Simulation summary

* rutile tin(IV) oxide, Si_{Sn} center, in the growth that favours it most: r2SCAN with HSE06 band edges formation energy (E_F = E_g/2) 1.72 eV